Relaxed structures from a DFT study of an ordered monolayer of the carboxylic acid C7H5F9O2 (R-COOH → RCOO* + H*, R = 1H,1H,2H,2H-perfluorohexyl, H* on a surface anion) on bare rutile SnO2(110)

They can include metastable forms, forms that only their symmetry keeps from distorting, and reference structures, such as a clean host or a free molecule. Many lattices were held, and may come from another functional. Learned potentials proposed many of the starting structures, and made any amorphous part.

A slab (14 C, 18 F, 10 H, 52 O and 24 Sn atoms), relaxed in rev-vdW-DF2 with the first 36 atoms held:
118
Lattice="-9.0874 1.8329 0 1.2239 -7.3316 0 0 0 42" pbc="T T F"
O -0.701 -4.583 1
O -7.167 -0.917 1
O -4.546 0.916 1
Sn -2.011 -5.499 2.164
Sn 0.61 -3.666 2.164
Sn -5.856 0 2.164
O -5.841 -5.604 2.286
O -3.22 -3.771 2.286
O -7.269 -3.562 2.285
O -0.599 -1.938 2.286
O -4.648 -1.729 2.285
O -2.027 0.104 2.285
Sn -5.245 -3.666 2.57
Sn -2.623 -1.833 2.57
Sn -0.002 0 2.57
O -0.701 -4.583 3.616
O -7.167 -0.917 3.616
O -4.546 0.916 3.616
O -5.245 -3.666 4.556
O -2.624 -1.833 4.556
O -0.003 0 4.556
Sn -0.701 -4.582 5.634
Sn -7.167 -0.917 5.634
Sn -4.546 0.916 5.634
O -1.258 -6.576 5.745
O -2.765 -4.422 5.744
O -7.725 -2.91 5.745
O -0.144 -2.589 5.744
O -5.103 -1.077 5.745
O -6.61 1.077 5.744
Sn -6.555 -4.582 5.898
Sn -3.934 -2.749 5.898
Sn -1.313 -0.916 5.898
O -5.245 -3.666 7.166
O -2.623 -1.833 7.166
O -0.002 0 7.166
O -3.34 -6.397 7.772
O -0.711 -4.562 7.771
O -7.182 -0.894 7.779
Sn -2.019 -5.492 9.095
Sn 0.605 -3.653 9.095
O -4.693 -1.677 9.136
Sn -5.865 0.007 9.1
O -2.062 0.163 9.149
O -5.819 -5.638 9.246
O -3.197 -3.813 9.2
O -7.306 -3.508 9.186
O -0.57 -1.97 9.213
Sn -2.636 -1.82 9.238
Sn 1.207 -7.318 9.258
Sn -5.25 -3.651 9.255
O -0.677 -4.593 10.435
O -4.538 0.878 10.441
O -7.154 -0.936 10.474
O 1.177 -7.299 11.335
O -5.305 -3.535 11.321
O -2.687 -1.763 11.263
O -2.809 -4.398 12.365
O -1.259 -6.543 12.511
Sn -3.317 -6.383 12.515
Sn -0.752 -4.552 12.499
O -0.158 -2.589 12.524
O -6.598 1.123 12.541
Sn -6.573 -4.543 12.601
Sn -7.193 -0.88 12.55
Sn -3.917 -2.692 12.673
Sn -1.38 -0.928 12.665
O -7.78 -2.875 12.767
O -5.152 -1.009 12.757
O -5.238 -3.704 13.976
O -2.614 -1.85 13.953
O -9.052 1.793 14.006
H -8.544 1.07 14.47
O -3.042 -6.019 14.648
O -1.136 -4.715 14.608
H -5.689 -3.027 14.616
O -7.464 -0.424 14.651
C -2.129 -5.292 15.183
O -6.222 -2.057 15.617
C -6.875 -0.998 15.67
H -2.641 -2.922 16.123
H -6.302 -5.611 16.402
C -2.237 -5.024 16.663
H -4.04 -3.786 16.813
C -2.949 -3.667 16.879
H 0.187 -1.118 16.953
C -6.973 -0.315 17.014
H -1.215 -4.985 17.072
C -7.837 0.943 17.12
H -2.791 -5.831 17.157
H -5.931 -0.092 17.301
H -7.315 -1.077 17.731
F -3.148 -0.83 17.996
F -7.057 -3.549 18.138
C -2.575 -3.128 18.242
F -1.254 -2.698 18.217
F -4.76 -2.243 18.536
C -7.662 1.519 18.512
F 0.42 -6.834 18.558
F -5.137 -5.35 18.644
C -3.445 -1.942 18.751
C -7.387 -4.646 18.894
F -2.656 -4.116 19.201
F -7.85 0.543 19.47
F 0.036 -4.433 20.087
F -1.773 -6.558 20.224
C -3.275 -1.616 20.275
F -5.048 -0.004 20.26
C -7.361 -4.27 20.42
F -6.987 -1.907 20.379
F -1.958 -1.706 20.619
C -7.893 -2.839 20.744
C -3.787 -0.206 20.709
F -6.084 -4.345 20.893
F -3.979 -2.537 20.992
F 0.959 -6.995 21.104
F -8.112 -2.731 22.07
F -3.786 -0.132 22.057

A slab (14 C, 18 F, 10 H, 52 O and 24 Sn atoms), relaxed in rev-vdW-DF2 with the first 36 atoms held:
118
Lattice="-9.0874 1.8329 0 1.2239 -7.3316 0 0 0 42" pbc="T T F"
O -0.701 -4.583 1
O -7.167 -0.917 1
O -4.546 0.916 1
Sn -2.011 -5.499 2.164
Sn 0.61 -3.666 2.164
Sn -5.856 0 2.164
O -5.841 -5.604 2.286
O -3.22 -3.771 2.286
O -7.269 -3.562 2.285
O -0.599 -1.938 2.286
O -4.648 -1.729 2.285
O -2.027 0.104 2.285
Sn -5.245 -3.666 2.57
Sn -2.623 -1.833 2.57
Sn -0.002 0 2.57
O -0.701 -4.583 3.616
O -7.167 -0.917 3.616
O -4.546 0.916 3.616
O -5.245 -3.666 4.556
O -2.624 -1.833 4.556
O -0.003 0 4.556
Sn -0.701 -4.582 5.634
Sn -7.167 -0.917 5.634
Sn -4.546 0.916 5.634
O -1.258 -6.576 5.745
O -2.765 -4.422 5.744
O -7.725 -2.91 5.745
O -0.144 -2.589 5.744
O -5.103 -1.077 5.745
O -6.61 1.077 5.744
Sn -6.555 -4.582 5.898
Sn -3.934 -2.749 5.898
Sn -1.313 -0.916 5.898
O -5.245 -3.666 7.166
O -2.623 -1.833 7.166
O -0.002 0 7.166
O -0.684 -4.6 7.771
O -7.152 -0.938 7.778
O -4.535 0.896 7.771
Sn -2.005 -5.506 9.094
O -3.186 -3.83 9.147
O -0.553 -1.987 9.137
Sn -8.47 -1.838 9.097
Sn -5.851 -0.012 9.095
O -5.804 -5.656 9.185
O -7.292 -3.525 9.249
Sn -2.612 -1.846 9.236
O -4.678 -1.696 9.213
O -2.049 0.147 9.202
Sn -5.231 -3.68 9.26
Sn -9.084 1.819 9.257
O -3.347 -6.401 10.436
O -0.71 -4.542 10.438
O -7.181 -0.895 10.472
O -5.199 -3.702 11.339
O -2.56 -1.911 11.259
O -9.025 1.704 11.325
O -1.209 -6.603 12.351
Sn -0.702 -4.616 12.51
O -2.761 -4.459 12.527
O -7.732 -2.954 12.546
O -5.089 -1.076 12.518
Sn -7.142 -0.947 12.546
Sn -4.489 0.883 12.503
Sn -6.537 -4.621 12.612
Sn -3.869 -2.741 12.664
Sn -1.329 -0.979 12.666
O -0.097 -2.659 12.751
O -6.548 1.047 12.771
O -2.634 -1.817 13.945
O 1.219 -7.315 13.982
O -5.286 -3.62 14.015
H -5.794 -2.904 14.488
O -2.831 -6.321 14.615
O -0.932 -5.012 14.636
O -6.872 -1.355 14.639
H -8.64 1.199 14.643
C -1.805 -5.784 15.171
C -7.39 -0.786 15.7
O -8.066 0.26 15.706
H -3.225 -0.894 16.116
H -1.533 -0.561 16.515
C -1.619 -6.132 16.628
C -2.571 -0.312 16.785
H -6.127 -2.001 16.936
H -7.849 -2.387 16.985
C -7.128 -1.547 16.983
H -2.559 -5.872 17.14
H -0.808 -5.531 17.059
F -3.736 -2.889 17.767
F -1.534 -2.727 17.907
C -7.292 -0.694 18.239
C -2.817 -0.743 18.213
H -8.248 -0.153 18.227
H -6.486 0.053 18.307
C -2.714 -2.279 18.453
F -4.093 -0.367 18.601
F -1.929 -0.127 19.072
F -6.191 -2.446 19.417
F -2.148 -4.991 19.532
C -7.253 -1.566 19.477
F 0.691 -4.179 19.55
F -4.288 -4.569 19.817
C -2.75 -2.716 19.961
C -3.04 -4.23 20.213
F -1.531 -2.444 20.506
F -3.695 -2.004 20.635
C -7.126 -0.755 20.801
F -5.879 -0.185 20.824
F -8.045 0.261 20.772
F -2.918 -4.491 21.529
F -6.677 -2.763 22.035
C -7.333 -1.567 22.121
F 0.422 -3.643 22.282
C -6.82 -0.848 23.411
F -5.471 -0.792 23.43
F -7.314 0.409 23.485
F -7.235 -1.544 24.493

A slab (14 C, 18 F, 10 H, 52 O and 24 Sn atoms), relaxed in rev-vdW-DF2 with the first 36 atoms held:
118
Lattice="7.8635 5.4987 0 -3.8451 5.4987 0 0 0 42" pbc="T T F"
O 0.697 4.582 1
O 3.318 6.415 1
O 5.939 8.248 1
Sn -0.614 3.666 2.164
Sn 2.007 5.498 2.164
Sn 4.628 7.331 2.164
O 0.594 1.937 2.285
O 3.216 3.77 2.285
O -1.823 5.394 2.286
O 5.837 5.603 2.285
O 0.799 7.226 2.286
O 3.42 9.059 2.286
Sn 2.619 1.833 2.57
Sn 5.24 3.666 2.57
Sn 7.861 5.499 2.57
O 0.697 4.582 3.616
O 3.318 6.415 3.616
O 5.939 8.248 3.616
O 2.619 1.833 4.556
O 5.24 3.666 4.556
O 7.861 5.499 4.556
Sn 0.696 4.582 5.634
Sn 3.317 6.415 5.634
Sn 5.939 8.248 5.634
O 0.139 2.589 5.745
O 2.76 4.421 5.745
O -1.367 4.743 5.744
O 5.381 6.254 5.745
O 1.254 6.576 5.744
O 3.875 8.409 5.744
Sn 1.308 0.917 5.898
Sn 3.929 2.749 5.898
Sn 6.551 4.582 5.898
O 2.619 1.833 7.166
O 5.24 3.666 7.166
O 7.861 5.499 7.166
O -1.911 2.745 7.77
O 0.701 4.571 7.781
O 3.32 6.403 7.772
Sn -0.603 3.665 9.1
Sn 2.005 5.488 9.108
Sn 4.631 7.326 9.084
O 0.572 1.977 9.232
O 3.181 3.809 9.181
O -1.787 5.348 9.205
O 5.812 5.645 9.196
O 0.831 7.168 9.151
O 3.46 9.012 9.172
Sn 1.397 9.153 9.239
Sn -1.214 7.328 9.257
Sn 4.02 10.99 9.251
O -1.918 2.766 10.425
O 3.306 6.414 10.436
O 0.686 4.586 10.493
O -1.161 7.322 11.324
O 1.396 9.099 11.264
O 4.039 10.962 11.327
O 5.417 6.233 12.406
Sn 3.347 6.396 12.503
Sn 5.939 8.21 12.481
O 3.9 8.389 12.462
O 0.12 2.56 12.604
O 2.773 4.422 12.586
Sn 0.718 4.552 12.594
Sn -2.506 6.409 12.583
Sn 2.676 10.022 12.623
O -1.361 4.686 12.714
O 1.296 6.53 12.713
Sn 0.148 8.261 12.723
O 0.008 0.008 14
O 2.585 1.84 13.951
O 1.442 9.183 13.962
H -3.376 4.918 14.636
O 3.754 6.569 14.611
O 5.607 7.942 14.645
O 0.878 4.317 14.702
H -0.926 6.627 14.662
C 4.738 7.156 15.18
C 0.204 4.784 15.7
O -0.706 5.654 15.652
H 4.993 4.727 16.085
H 0.573 2.159 16.503
C 4.882 6.856 16.651
C 5.412 5.414 16.841
H 6.509 5.391 16.75
H 2.18 2.783 16.94
C 0.569 4.278 17.072
H 3.879 6.937 17.097
H 5.548 7.585 17.132
C 1.108 2.846 17.179
H 1.31 4.991 17.472
H -0.329 4.404 17.69
F 1.127 8.094 17.784
C 5.022 4.925 18.219
F -2.977 5.569 18.208
F 3.638 4.844 18.304
F 3.077 8.987 18.34
C 0.867 2.403 18.61
C 1.729 9.017 18.604
F -0.502 2.341 18.836
F -1.052 6.529 18.757
C 1.45 1.023 19.015
F 5.432 5.821 19.176
F 1.38 3.333 19.487
F 1.502 6.221 19.685
C 1.519 8.6 20.1
F -2.607 3.73 20.151
F 4.033 3.169 20.385
F 3.368 7.113 20.423
C -2.6 6.112 20.515
C 2.022 7.173 20.492
F -0.086 0.633 20.807
F -0.714 4.656 20.78
C -2.057 4.702 20.912
F 2.189 9.47 20.909
F 1.887 1.512 21.317
F 1.639 6.916 21.761
F -2.374 4.466 22.204

A slab (48 O and 24 Sn atoms), relaxed in rev-vdW-DF2 with the first 36 atoms held:
72
Lattice="-9.0874 1.8329 0 1.2239 -7.3316 0 0 0 42" pbc="T T F"
O -0.701 -4.583 1
O -7.167 -0.917 1
O -4.546 0.916 1
Sn -2.011 -5.499 2.164
Sn 0.61 -3.666 2.164
Sn -5.856 0 2.164
O -5.841 -5.604 2.286
O -3.22 -3.771 2.286
O -7.269 -3.562 2.285
O -0.599 -1.938 2.286
O -4.648 -1.729 2.285
O -2.027 0.104 2.285
Sn -5.245 -3.666 2.57
Sn -2.623 -1.833 2.57
Sn -0.002 0 2.57
O -0.701 -4.583 3.616
O -7.167 -0.917 3.616
O -4.546 0.916 3.616
O -5.245 -3.666 4.556
O -2.624 -1.833 4.556
O -0.003 0 4.556
Sn -0.701 -4.582 5.634
Sn -7.167 -0.917 5.634
Sn -4.546 0.916 5.634
O -1.258 -6.576 5.745
O -2.765 -4.422 5.744
O -7.725 -2.91 5.745
O -0.144 -2.589 5.744
O -5.103 -1.077 5.745
O -6.61 1.077 5.744
Sn -6.555 -4.582 5.898
Sn -3.934 -2.749 5.898
Sn -1.313 -0.916 5.898
O -5.245 -3.666 7.166
O -2.623 -1.833 7.166
O -0.002 0 7.166
O -3.331 -6.405 7.744
O -0.71 -4.573 7.744
O -7.176 -0.906 7.744
Sn -2.016 -5.495 9.028
Sn 0.605 -3.663 9.027
Sn -5.861 0.003 9.028
O -5.807 -5.655 9.198
O -3.186 -3.822 9.198
O -7.312 -3.504 9.163
O -0.565 -1.99 9.198
O -4.691 -1.671 9.163
O -2.069 0.162 9.165
Sn 1.215 -7.326 9.296
Sn -5.251 -3.66 9.296
Sn -2.63 -1.827 9.295
O -0.695 -4.595 10.392
O -7.162 -0.93 10.392
O -4.54 0.903 10.392
O 1.196 -7.302 11.345
O -5.271 -3.635 11.345
O -2.65 -1.802 11.345
Sn -0.708 -4.581 12.398
Sn -7.174 -0.915 12.398
Sn -4.553 0.918 12.398
O -1.307 -6.515 12.745
O -2.739 -4.466 12.668
O -7.773 -2.85 12.745
O -0.118 -2.634 12.67
O -5.152 -1.016 12.746
O -6.585 1.032 12.667
Sn -6.565 -4.578 12.819
Sn -3.944 -2.745 12.819
Sn -1.322 -0.912 12.819
O -5.238 -3.684 14.013
O -2.618 -1.85 14.013
O 0.003 -0.017 14.013
